DFT results

According to rev-vdW-DF2, the band of the rock of CH3 bonded to N (mixed with the antisymmetric N-C stretch of CH3 bonded to N; the 3rd highest in wavenumber of 3 such; 6 modes per cell) at the reacting site after the step La-O-H* + Hf(NMe2)4 → La-O-Hf(NMe2)3* + HNMe2 (earlier: LaCp3 binds at O-H and loses Cp as CpH, then H2O replaces the grafted group's Cp with OH, releasing CpH (twice)) on α-cristobalite SiO2(101) with 4.9 single silanols per nm² (1.6 nm² cell) (remark: such values missed their lab check in r2SCAN+rVV10; other bonds also changed, which the equation doesn't show; the product may have lower forms) has a mean harmonic wavenumber weighted by IR intensity of 1048 cm^-1.